Computed values

cubic C (Fd-3m), hydrogen interstitial at the 30° Shockley partial, Burgers vector 1/6⟨112⟩, line along ⟨110⟩, glide plane (111), core structure: glide set, with its core atoms paired along the line, one defect per 10.1 Å of line; DFT-r2SCAN; distance from H to its nearest atom (at the core, charge 0) 1.05 Å; Löwdin charge of H (at the core, charge 0) 0.19 e; distance of its best site from the core's centre (charge 0) 0.9 Å; excess Voronoi volume of its best site in the clean core (charge 0) 5.3 %
cubic indium phosphide InP (F-43m), H_i at the P-terminated core of the Lomer dislocation, Burgers vector 1/2⟨110⟩, line along ⟨110⟩, glide plane (001), core structure: 5/7 ring, one defect per 16.7 Å of line; DFT-r2SCAN (remark: the crystal between the cell's cores is strongly sheared); distance from H to its nearest atom (at the core, charge +1) 1.43 Å; Löwdin charge of H (at the core, charge +1) 0.00 e; distance of its best site from the core's centre (charge +1) 8.4 Å; excess Voronoi volume of its best site in the clean core (charge +1) 1.3 %